Calculated properties

crystal	symmetry	case	functional	remark	result
Cr4 Ir5 V1	P4/mmm	Co(Ir) defect (site 3 of 3), Co doping level: 10%	DFT-PBEsol	-	electronic DOS in a window of about ±0.4 eV centered on the Fermi energy 1.037 states/eV per atom
Co1 Sn2 Zr6	P-62m	neutral V(Zr) defect (14-fold site), supercell of 27 atoms	DFT-PBEsol	-	electronic DOS in a window of about ±0.4 eV centered on the Fermi energy 1.035 states/eV per atom
ZrCuGa	P-6m2	Sc substituting for Zr (site 1 of 2), 1 in 12	DFT-HSE06	-	electronic DOS in a window of about ±0.4 eV centered on the Fermi energy 0.327 states/eV per atom
Mo1 Se2 Te2 Ti1	P3m1	I(Te) defect (next to 3 Mo), I doping level: 12.5%	rev-vdW-DF2	-	electronic DOS in a window of about ±0.4 eV centered on the Fermi energy 0.609 states/eV per atom
Cu11 Sb3	Pm	-	DFT-PBEsol	-	electronic DOS in a window of about ±0.4 eV centered on the Fermi energy 0.242 states/eV per atom
Sb8 Se3	C2/m	S(Se) defect (3-fold site), 1/9 substitution	rVV10	-	electronic DOS in a window of about ±0.4 eV centered on the Fermi energy 0.181 states/eV per atom
PtTa2Se6	-	Sn substituting for Ta in a sheet, 1 in 6	DFT-HSE06	-	electronic DOS in a window of about ±0.4 eV centered on the Fermi energy 0.148 states/eV per atom
Co1 Ga4 Ru1 Sc3	P3	neutral V(Sc) defect, supercell of 27 atoms	DFT-r2SCAN	-	electronic DOS in a window of about ±0.4 eV centered on the Fermi energy 0.571 states/eV per atom
MoVSe4	P-3m1	Ga substituting for V, 1 in 6	r2SCAN+D3(BJ)	-	electronic DOS in a window of about ±0.4 eV centered on the Fermi energy 0.258 states/eV per atom; spin polarization P close to the Fermi level 30.43 %; net spin magnetic moment per cell 5.04 μB; maximum atom-resolved spin moment 1.109 μB
dititanium carbide	I4_1/amd	Ge(C) defect, 1/8 substitution	DFT (LDA)	-	electronic DOS in a window of about ±0.4 eV centered on the Fermi energy 0.646 states/eV per atom
Cu2 Nb1 Zr3	P4/mmm	neutral V(Cu) defect, supercell of 24 atoms	DFT-PBEsol	-	electronic DOS in a window of about ±0.4 eV centered on the Fermi energy 1.162 states/eV per atom
Al6 Co1 La1	P4/mmm	Ge(Al) defect (5-fold site), 1/24 substitution	AM05	-	electronic DOS in a window of about ±0.4 eV centered on the Fermi energy 0.375 states/eV per atom
As3 In8 N5	P3m1	-	DFT-PBEsol	-	electronic DOS in a window of about ±0.4 eV centered on the Fermi energy 0.116 states/eV per atom
Cu1 Pd2 Sn1	P4/mmm	-	SCAN+rVV10	-	electronic DOS in a window of about ±0.4 eV centered on the Fermi energy 0.383 states/eV per atom
Al1 Rh6 V1	P4/mmm	Cu(Rh) defect (site 2 of 2), 1/24 substitution	DFT-r2SCAN	-	electronic DOS in a window of about ±0.4 eV centered on the Fermi energy 0.770 states/eV per atom
2H-NbS2	P63/mmc	Ce substituting for Nb, 25% Ce	r2SCAN+rVV10+SOC	-	electronic DOS in a window of about ±0.4 eV centered on the Fermi energy 0.626 states/eV per atom
Ba1 In8 Mg4	C2/m	-	DFT-HSE06	-	electronic DOS in a window of about ±0.4 eV centered on the Fermi energy 0.346 states/eV per atom
Ag1 Ca2 In8	P4/mmm	-	DFT-HSE06	-	electronic DOS in a window of about ±0.4 eV centered on the Fermi energy 0.369 states/eV per atom
ordered Zr0.5Ti1.5N	Amm2	neutral V(N) defect (next to 5 Ti and 1 Zr), supercell of 24 atoms	r2SCAN+D3(BJ)-ATM+SOC	-	electronic DOS in a window of about ±0.4 eV centered on the Fermi energy 0.575 states/eV per atom
W2As3	C2/m	Co substituting for W (6-fold site), 1 in 12	r2SCAN+rVV10	-	electronic DOS in a window of about ±0.4 eV centered on the Fermi energy 0.349 states/eV per atom
Al6 Fe5	C2/m	Ni(Fe) defect (8-fold site), 1/15 substitution	vdW-DF2	-	electronic DOS in a window of about ±0.4 eV centered on the Fermi energy 0.922 states/eV per atom; spin polarization P close to the Fermi level -34.68 %; net spin magnetic moment per cell 8.469 μB; maximum atom-resolved spin moment 1.912 μB
Br6 K2 U1	Fm-3m	-	DFT-PBEsol	doubtful	electronic DOS in a window of about ±0.4 eV centered on the Fermi energy 0.828 states/eV per atom; spin polarization P close to the Fermi level 99.74 %
Ag3In4Sn	P3m1	Ga substituting for In (next to 3 Ag and 9 In), 1 in 16	TASK	doubtful	electronic DOS in a window of about ±0.4 eV centered on the Fermi energy 0.329 states/eV per atom
Ni1 Pd3 Si4	Pm	neutral Ni(Pd) defect (site 3 of 3), supercell of 32 atoms	MGGAC	-	electronic DOS in a window of about ±0.4 eV centered on the Fermi energy 0.286 states/eV per atom
Co9B2Ge4	I-42m	-	DFT-PBEsol	-	electronic DOS in a window of about ±0.4 eV centered on the Fermi energy 0.877 states/eV per atom; spin polarization P close to the Fermi level -19.14 %; maximum atom-resolved spin moment 0.466 μB
Se8 Sn1 Ta1 Ti2	P3m1	neutral V(Se) defect (site 2 of 8), supercell of 36 atoms	HSE06+D3(BJ)	-	electronic DOS in a window of about ±0.4 eV centered on the Fermi energy 0.260 states/eV per atom
Rh3 Ti1	Pm-3m	Zr(Ti) defect, Zr doping level: 25%	r2SCAN+SOC	-	electronic DOS in a window of about ±0.4 eV centered on the Fermi energy 0.854 states/eV per atom
Ca2MgGa3Al4	P-4m2	neutral Mg-on-Ca antisite, 30-atom cell	DFT-PBEsol	-	electronic DOS in a window of about ±0.4 eV centered on the Fermi energy 0.313 states/eV per atom
Ir1 Sc4 Zn3	P4/mmm	-	DFT-HSE06	-	electronic DOS in a window of about ±0.4 eV centered on the Fermi energy 0.464 states/eV per atom
Ir1 Si2 Y2	C2/m	-	r2SCAN+rVV10	-	electronic DOS in a window of about ±0.4 eV centered on the Fermi energy 0.554 states/eV per atom
GaAl5	P-3m1	neutral Al-on-Ga antisite, 24-atom cell	DFT-PBEsol	-	electronic DOS in a window of about ±0.4 eV centered on the Fermi energy 0.416 states/eV per atom
Hf3ZrSb2As2	P3m1	neutral Hf vacancy (site 3 of 3), 32-atom cell	DFT-HSE06	-	electronic DOS in a window of about ±0.4 eV centered on the Fermi energy 0.346 states/eV per atom